Calculated properties

Q: What does r²SCAN give for an O atom (bonded to 3 Zn; 2.51 Å from the defect) at interstitial H (charge -1; as H on metal; nearest metals Zn at 1.5 Å, Zn at 1.9 Å, Zn at 2.3 Å, In at 2.7 Å and Zn at 3.3 Å) in amorphous multicomponent oxide with In, Ga and Zn cations in a mole ratio of 2:1:2 (remark: such values missed their lab check; a learned potential made the glass; usually not the lowest form at this charge; includes a lasting rearrangement of the glass)?
A: The ¹⁷O quadrupolar coupling constant C_Q is 3.63 MHz and the asymmetry η_Q of the quadrupole coupling tensor is 0.85.

Task: estimate the r2SCAN+rVV10 result for calcium-doped HfO2 in the polar Pca2_1 phase, Ca on 3.12% of cation sites with compensating V_O on 1.56% of O sites (Hf31CaO63 SQS (one configuration), (111) film strained biaxially by +1%, collective polarization reversal with role reversal of polar and spacer layers) (remark: not checked against measurements).
Answer: energy of the switched state relative to the initial state, with the dopant sites unchanged 13.8 meV per formula unit, half the switched polarization along c 48.2 μC/cm² and OOP spontaneous polarization 27.8 μC/cm²

Q: What does ωB97M-V/SMD//B3LYP-D4 give for H2SO4 attack on cluster-modeled low-k organosilicate (Si(OSiH3)2(CH3)-OSiH3) in water with Si-O bond rupture (3 more waters included explicitly, 1 mol dm⁻³ etchant with its components already associated, proceeds associatively) (remark: this method missed its lab check; the change with temperature is unreliable)?
A: The maximum Gibbs energy rise from the reactants or any minimum to a later transition state at 80 °C is 93.4 kJ/mol, the log10 of the pseudo-first-order Eyring rate constant per bond in s⁻¹ at 80 °C and 1 mol/L preassociated etchant is -0.9, the maximum Gibbs energy rise from the reactants or any minimum to a later transition state at 160 °C is 109.2 kJ/mol and the log10 of the pseudo-first-order Eyring rate constant per bond in s⁻¹ at 160 °C and 1 mol/L preassociated etchant is -0.2.

Task: estimate the CCSD(T)//ωB97X-D3(BJ) result for the gas-phase electron-impact dissociative ionization SiH2(NCO) + e⁻ → H⁺ + SiH(NCO) + 2e⁻ (remark: not checked against measurements).
Answer: reaction threshold energy from thermochemistry at 0 K 16.11 eV

Q: What does CCSD(T)//ωB97X-D3(BJ) give for dissociative ionization of gaseous SnOI2 by electron impact to give rearranged SnOI⁺, neutral I and 2 outgoing electrons (remark: not checked against measurements)?
A: The reaction threshold energy from thermochemistry at 0 K is 9.39 eV.

Task: estimate the HISS result for interstitial H near the interface of amorphous HfO2 on amorphous Al2O3 (1.9 Å into the amorphous Al2O3 from interface 2, bonded to 1 O at charge +1, bonded to 2 Hf at charge -1) (remark: one site in one model; a metastable level in HSE06; the H stays a proton, with its electrons on the stack's own atoms; its depth differs with its charge; the same calculation in HSE06 missed its lab check).
Answer: 0/-1 CTL referenced to the VBM of amorphous HfO2 2.90 eV

Task: estimate the DD-PBE0 result for interstitial O in amorphous In-Ga-Zn oxide (In:Ga:Zn = 2:1:3) (at a site where it rests at charge 0 as a peroxide ion, with O bonded to In at 2.15 Å, In at 2.27 Å, and O bonded to Zn at 1.93 Å, Zn at 2.07 Å) (remark: a learned potential made the glass; not checked against measurements, and a related check on crystals missed; a single hole may be bound too weakly; one site in one model).
Answer: effective electron correlation energy (U) -0.86 eV

Q: What does dielectric-dependent range-separated hybrid r2SCAN give for an in-plane Se divacancy in free-standing monolayer 2H-MoSe2 (remark: such values missed their lab check)?
A: The (+/0) defect level above the top of the valence band is -0.07 eV, the donor ionization energy (+/0) is 2.51 eV, the (+1/0) charge transition level relative to the vacuum level is -6.06 eV, the acceptor ionization energy (0/-) is 1.61 eV, the (0/-) defect level below the bottom of the conduction band is 0.83 eV and the (0/-1) charge transition level relative to the vacuum level is -4.38 eV.

Task: estimate the HSE06 on r2SCAN geometries result for an O atom (neighbours In at 2.12 Å (which has 4 O), In at 2.23 Å (4 O), In at 2.25 Å (6 O), In at 2.33 Å (6 O); 2.53 Å from the defect) at an O vacancy (charge +1; the missing O was bonded to 3 In and 1 Zn; nearest metals In at 1.7 Å, Zn at 2.4 Å, In at 2.7 Å, In at 2.9 Å and In at 2.9 Å) in a-In-Zn-O (cation ratio In:Zn = 5:1) (remark: not checked against measurements; a learned potential made the glass; it may ionize in a larger cell; this form is never the stable one in HSE06).
Answer: ¹⁷O a_iso -70.6 MHz, ¹⁷O hyperfine principal value (smallest in magnitude) -60.9 MHz, intermediate-magnitude ¹⁷O A-tensor principal component -61.5 MHz and principal ¹⁷O hyperfine coupling constant of largest magnitude -89.5 MHz

Q: What does transition-state theory on r2SCAN+rVV10 give for the reaction Ta-O + NH3 → Ta-NH2 + H-O of one molecule with one Ta-O bond in amorphous Ta2O5 network (attack at the Ta of one TaO6 unit, 2.02 Å bond taken as typical, leaving O shared by 2 Ta with a bridging angle of 167°) (remark: not checked against measurements; a learned potential made the glass; other bonds change too; may be several orders of magnitude too high; the search is unsure in glasses with a metal; rough, as the saddle's unstable mode wasn't resolved; the attacked bond doesn't fully break; a higher saddle may lie on the way; no tunnelling or back reaction)?
A: The log10 of the reaction rate per bond in s⁻¹ at 25 °C, in equilibrium with the gas at 1 bar is -31.1.

Task: estimate the LAK on r2SCAN geometries result for a Zn atom (bonded to 4 O at 1.91 to 2.00 Å) (the higher in coupling of 2 such) in amorphous multicomponent oxide with In, Ga and Zn cations in a mole ratio of 3:1:2 (defect-free, melt-quenched sample 1) (remark: such values missed their lab check; a learned potential made the glass).
Answer: ⁶⁷Zn C_Q 20.8 MHz

Task: estimate the r²SCAN result for vacancy-mediated migration of silver in TaN (tantalum(III) nitride) (space group P-6m2) (substitutional on the Ta site, paired with V_Ta).
Answer: Q_B(Ag, TS) from Bader charge analysis 0.22 e, local magnetic moment on Ag in the transition state 0.0 μ_B, saddle-point relaxation volume -1.8 Å³, d_min(Ag-N) at the TS 2.17 Å and d_min(Ag-Ta) at the TS 2.50 Å

Task: estimate the r2SCAN+rVV10 result for the ligand transfer F* + TiCl4 → Cl* + TiFCl3, which hands Cl to a top La atom (originally bonded to 9 F) on (0001) LaF3 surface (lateral cell area of 1.33 nm²) (remark: this method missed its lab check on barriers; a higher saddle may lie on the way; other bonds change too; the saddle may be that of another motion).
Answer: intrinsic activation energy (relative to the adsorbed reactant) 0.43 eV, energy of the transition state relative to the isolated reactants -0.89 eV, reverse barrier from the adsorbed products 0.78 eV and maximum energy climb along the path through desorption, from any state to a later one 1.30 eV

Q: What does LAK on r2SCAN geometries give for Si3Ge:Bi (P-4m2, [Bi] = 2.5×10²⁰ cm⁻³, 2.08% of Ge sites) (ordered-alloy model without spin-orbit coupling, periodic arrangement of neutral dopant atoms, undoped bulk r2SCAN cell dimensions) (remark: not checked against measurements)?
A: The shift of the lowest split CBM level upon doping is -0.104 eV, the CB-edge spectral weight in the lowest split level is 89 %, the ΔE_C on doping, 2nd-lowest sublevel of the split edge is 0.222 eV and the unfolded spectral weight of the second-lowest component of the split conduction band minimum is 7 %.

Task: estimate the ωB97X-D3(BJ) result for the gas-phase oxidative addition MoCp(CO)(NO) + SiH4 → MoH(SiH3)Cp(CO)(NO) (remark: the bond is only partly broken in the product).
Answer: Hirshfeld charge on Mo in the product 0.34 e

Task: estimate the r²SCAN result for a Zn atom (bonded to 5 O; to 4 O without the defect; 2.61 Å from the defect) at interstitial H (charge -1; as a hydroxyl; nearest metals In at 2.5 Å, In at 2.6 Å, Zn at 2.6 Å, Zn at 2.7 Å and In at 2.9 Å) in amorphous multicomponent oxide with In, Ga and Zn cations in a mole ratio of 5:1:6 (remark: not checked against measurements; a learned potential made the glass; it may ionize in a larger cell; metals trap two of the electrons, and in HSE06 such forms are almost never as stable as charge +1; includes a lasting rearrangement of the glass; without the cell's charged background, about 0.2 eV higher per unit of positive charge; with the core hole its sign may differ).
Answer: ΔE_B(Zn 1s, initial state) with respect to the pristine-film Zn average -0.39 eV and defect-induced initial-state shift in the Zn 1s binding energy of the same atom -0.31 eV